Simulation summary

According to optB88-vdW//rev-vdW-DF2, the transformation of surface-bound Ta(NH$_{3}$)Br$_{3}$ into surface-bound Ta(HBr)(NH$_{2}$)Br$_{2}$ on the nitrogen-terminated (10-11) face of epsilon-TaN (remark: this method puts whole depositions too far uphill) has a reaction energy (each species adsorbed separately) of 1.43 eV. According to r²SCAN, an O atom (bonded to 3 In and 1 Zn; 3.42 Å from the defect) at an O vacancy holding one H (charge -1; as H on metal; the missing O was bonded to 3 In and 1 Zn; nearest metals In at 1.9 Å, Zn at 2.3 Å, In at 2.3 Å, In at 2.5 Å and In at 3.7 Å) in amorphous In-Ga-Zn oxide (In:Ga:Zn = 5:1:3) (remark: not checked against measurements; a learned potential made the glass; it may ionize in a larger cell; metals trap two of the electrons, and in HSE06 such forms are almost never as stable as charge +1; without the cell's charged background, about 0.2 eV higher per unit of positive charge; with the core hole its sign may differ) has an initial-state O 1s binding-energy shift (relative to its element's mean in the defect-free film) of 0.16 eV and an initial-state O 1s binding-energy shift (relative to the same atom without the defect) of -0.03 eV. According to ωB97M-V//ωB97X-D3(BJ), the dissociation of an isolated W(O)H molecule into WO and H⁻ upon capture of a free electron (remark: not checked against measurements; a ground state's spin is unsure) has a thermochemical threshold energy at 0 K of 1.90 eV. At the HSE06-D3(BJ)//r2SCAN+rVV10 level, the etch step (*N)SiF3 + COF2(g) → *N(COF) + SiF4(g) (COF2 breaking the last Si-N back bond; once the site has reacted with 2 HF) on amorphous Si3N4 with 4.3 F and 4.3 NH per nm² (at the Si that starts bonded to F at 1.57, F at 1.58, F at 1.58 and N at 1.67 Å, whose 1.67 Å bond breaks, 1.16 nm² cell) (remark: not checked against measurements; one patch of a glass that a learned potential made; one site of one small amorphous model; the surface is metastable, as it has a lower form) shows an adsorption energy before reaction (negative if bound) of -0.41 eV and a reaction energy (from the separated reactants to the separated products, at the best site found) of -0.87 eV. At the r2SCAN-D4//ωB97X-D3(BJ) level, the gas-phase dissociative electron attachment e⁻ + S(OH) → S + OH⁻ (remark: not checked against measurements) shows a thermochemical threshold energy at 0 K of 1.70 eV. At the DD-r2SCAN level, a Cr interstitial (Cr$_{\mathrm{i}}$) in diamond cubic Si [#227] (net spin 5 μB at charge +1 and 4 μB at charge 0) (remark: such values missed their lab check) shows a vertical emission energy if radiative (electron capture at charge +1) of 0.06 eV, a vertical photoionization energy (electron release from charge 0) of 0.11 eV, a vertical emission energy if radiative (hole capture at charge 0) of 1.04 eV and a vertical photoionization energy (hole release from charge +1) of 1.09 eV. At the HISS level, O_i in amorphous InGaZnO$_{4}$ (at a site where it rests at charge 0 as a peroxide ion, with O bonded to Ga at 1.91 Å, In at 2.13 Å, and O bonded to In at 2.19 Å, In at 2.33 Å) (remark: a learned potential made the glass; not checked against measurements, and a related check on crystals missed; one site in one model; includes a lasting rearrangement of the glass) shows a transition level below conduction band (0/-2) of 1.39 eV and a transition level above valence band (0/-2) of 2.06 eV. At the rev-vdW-DF2 with spin-orbit coupling level, a 5-layer stack of BN in Ab Ba Cb Bc Cb stacking (sites lettered from the bottom, anions in capitals) (remark: not checked against measurements) shows a conduction band minimum relative to the vacuum above (at M) of -1.882 eV, a share of the conduction band minimum on layer 1 from the bottom of 25 %, a share of the conduction band minimum on layer 2 from the bottom of 41 %, a share of the conduction band minimum on layer 3 from the bottom of 24 %, a share of the conduction band minimum on layer 4 from the bottom of 9 % and a share of the conduction band minimum on layer 5 from the bottom of 2 %. At the ωB97M(2) with measured sublimation enthalpies level, the reaction MoH2(EtCp)2(g) + 28/3 O3(g) → Mo(s) + 14 CO2(g) + 10 H2(g) (remark: the same calculation in ωB97M-V missed its lab check) shows a reaction enthalpy at 298 K of -74.58 eV. According to rev-vdW-DF2, solid Sn4(C5H2F6O4)2 (C5H2F6O4 has SMILES [O-]C([O-])(CC([O-])([O-])C(F)(F)F)C(F)(F)F) (molecular crystal, space group I41/a, 2 formula units per primitive cell) has a mean Sn-O bond length of 2.194 Å, a shortest intermolecular F-F contact of 2.84 Å, a shortest intermolecular F-H contact of 2.63 Å, a shortest intermolecular C-C contact of 3.72 Å and a shortest intermolecular Sn-F contact of 3.03 Å. At the rev-vdW-DF2 level, Pt(CH$_{2}$)(CH$_{3}$)(CO)$_{2}$ adsorbate on PtSi(011) with Si termination, indexed with axes b < a < c shows a net Bader charge on the adsorbate of -0.94 e, a work function change on adsorption (one adsorbate per 1.58 nm²) of -0.18 eV and a highest harmonic wavenumber of the adsorbate of 3056 cm-1. At the r2SCAN on r2SCAN+rVV10 geometries level, a C atom (bonded to 2 H, N and C; one of 2 alike) of intact adsorbed ethylenediamine on adsorbate-free Cu(111) (coverage 1.14 per nm²) shows a Bader charge of C (ground state) of 0.36 e. According to r2SCAN+rVV10, the reaction Si-O + H2O → Si-OH + H-O of one molecule with one Si-O bond in densified amorphous SiO2 (at one 1.64 Å bond picked for a low product, with the attacked Si bonded to 4 O, and the leaving O to 2 Si at an angle of 123° to the bond, at the transition state) (remark: the glass is a bond-switching model) has a Bader charge of the attacked Si of 3.25 e, a Bader charge of the leaving O of -1.54 e, a Bader charge of the molecule's O of -1.41 e and a Bader charge of the transferred H of 0.67 e. According to CCSD(T)//ωB97X-D3(BJ), the gas-phase dissociative ionization e⁻ + AsF → As + F⁺ + 2 e⁻ (remark: not checked against measurements) has a thermochemical threshold energy at 0 K of 21.43 eV. At the transition-state theory with Eckart tunneling on PW6B95-D3(BJ)//ωB97X-D3(BJ) level, the gas-phase reaction between CrO$_{2}$Cl$_{2}$ and NH$_{3}$ yielding the addition product CrO(NH$_{2}$)(OH)Cl$_{2}$ (remark: not checked against measurements; may be far slower at low pressure) shows a log10 of the rate constant in cm³ molecule⁻¹ s⁻¹ (100 °C, high-pressure limit) of -33.0, a log10 of the rate constant in cm³ molecule⁻¹ s⁻¹ (200 °C, high-pressure limit) of -28.9, a log10 of the rate constant in cm³ molecule⁻¹ s⁻¹ (300 °C, high-pressure limit) of -26.2 and a log10 of the rate constant in cm³ molecule⁻¹ s⁻¹ (400 °C, high-pressure limit) of -24.2. According to ωB97M-V/SMD//B3LYP-D4, the reaction of the Ta$_{2}$O$_{5}$ model cluster TaO(OH)$_{2}$-OTaO(OH)$_{2}$ with two molecules of HF in water that breaks the Ta–O bond (3 further explicit waters, etchant at 1 mol/L, its parts already together, a path on which the metal first binds the new group) (remark: this method missed its lab check; includes the metal's uptake of water; the metal may hold too few waters; forms with a further bridge, which can be much lower, were left out) has a Gibbs energy of the fourth transition state relative to the separated reactants (2 H transfers, 25 °C) of -104.6 kJ/mol, a Gibbs energy of the fourth intermediate relative to the separated reactants (with the bond whole and a new group other than water on the metal, 25 °C) of -155.0 kJ/mol, a Gibbs energy of the fifth transition state relative to the separated reactants (2 H transfers, 25 °C) of -102.7 kJ/mol, a Gibbs energy of the fifth intermediate relative to the separated reactants (with the bond whole and a new group other than water on the metal, 25 °C) of -113.2 kJ/mol and a Gibbs energy of the product complex relative to the separated reactants (25 °C) of -144.0 kJ/mol. According to HSE06, an O vacancy with added F near the interface of amorphous Al2O3 on amorphous InGaZn4O7 (0.7 Å into the amorphous Al2O3 from interface 1) (remark: one site in one model; includes a wider rearrangement of the stack; not checked against measurements) has a binding energy (positive if bound) relative to a free F atom (charge +1 before and after) of 6.73 eV. According to B2GP-PLYP-D3(BJ)//ωB97X-D3(BJ), dissociative attachment of a free electron to an isolated BeF molecule producing Be and F⁻ (remark: not checked against measurements) has a thermochemical threshold energy at 0 K of 2.52 eV. According to r²SCAN, vanadium hopping between interstitial positions in 4H-CSi (path: the lowest for long-range travel within one plane, charge +2) (remark: not checked against measurements) has a migration barrier of 3.36 eV and a migration volume (positive if pressure raises the barrier) of 4.8 Å³. According to r2SCAN-D4//ωB97X-D3(BJ), the gas-phase ion-pair formation e⁻ + MoMeF2 → MoF2⁻ + CH3⁺ + e⁻ (remark: not checked against measurements; a ground state's spin is unsure) has a thermochemical threshold energy at 0 K of 11.33 eV. According to HSE06, interstitial H near the a-Al$_{2}$O$_{3}$/a-In$_{3}$GaZn$_{2}$O$_{8}$ interface (0.2 Å into the amorphous Al2O3 from interface 2, bonded to 1 O at charge +1, bonded to 1 Ga at charge -1) (remark: one site in one model; the H stays a proton, with its electrons on the stack's own atoms; its depth differs with its charge; this method missed its lab check) has an effective correlation energy U (charge 0) of -2.44 eV. At the optB88-vdW on rev-vdW-DF2 geometries level, an ordered monolayer of the phosphonic acid C11H25O3P (R-PO(OH)2 → RPO3H* + H*, R = undecyl, H* on a surface anion) on clean monoclinic ZrO$_{2}$(-111) (4.51 molecules per nm², 2 per cell) (remark: this kind of calculation missed its lab check; such changes were mostly too negative; a proton has passed between the heads, so the equation gives their average form) shows a change in work function on coating (the step in the vacuum level, with no band bending) of -0.82 eV. At the PBE0-D3(BJ)/SMD//B3LYP-D4 level, the aqueous-phase reaction Si(SiH$_{3}$)(SnH$_{3}$)(OH)-SiH$_{3}$ + H2O (Si–Si cleavage, SiGeSn cluster model) (3 further explicit waters, in pure water, direct path with no adduct) (remark: this method missed its lab check) shows a Gibbs energy of the reactant complex relative to the separated reactants (25 °C) of 7.3 kJ/mol, a Gibbs energy of the first transition state relative to the separated reactants (Si-O forms, Si-Si breaks and H transfer, 25 °C) of 116.2 kJ/mol, a Gibbs energy of the intermediate relative to the separated reactants (with the bond broken and a new group on the center, 25 °C) of 96.3 kJ/mol, a Gibbs energy of the second transition state relative to the separated reactants (2 H transfers, 25 °C) of 114.2 kJ/mol and a Gibbs energy of the product complex relative to the separated reactants (25 °C) of -52.8 kJ/mol. At the ωB97M-V//ωB97X-D3(BJ) level, the gas-phase dissociation CHF=CF⁺ → C2HF + F⁺ (parent molecule: 1,2-difluorovinyl radical) (remark: not checked against measurements; a ground state's spin is unsure) shows a dissociation energy at 0 K of 10.18 eV.